First-principles data

| crystal | system | method | remark | quadrupole coupling constant C_Q of ¹¹⁵In [MHz] | ηQ |
|---|---|---|---|---|---|
| amorphous indium zinc oxide with an atomic In:Zn ratio of 5:1 | In atom (with a share of the trapped electrons; neighbours O at 2.10, 2.17 and 2.23 Å; nearest metal Zn at 2.71 Å; 3.84 Å from the defect) at interstitial H (charge -1; as a hydroxyl; nearest metals Zn at 2.4 Å, Zn at 2.4 Å, Zn at 2.5 Å, In at 2.5 Å and In at 3.1 Å) | HSE06 on r2SCAN geometries | such values missed their lab check, which had only other elements; a learned potential made the glass; metals trap two of the electrons, and in HSE06 such forms are almost never as stable as charge +1; includes a lasting rearrangement of the glass | -352 | 0.49 |
| amorphous indium gallium oxide with an atomic In:Ga ratio of 2:1 | In atom (bonded to 6 O; 3.93 Å from the defect) at an O vacancy (charge +2; the missing O was bonded to 2 In and 1 Ga; nearest metals Ga at 2.0 Å, In at 2.2 Å, In at 2.6 Å, In at 3.0 Å and Ga at 3.4 Å) | r2SCAN | such values missed their lab check, which had only other elements; a learned potential made the glass | -142 | 0.62 |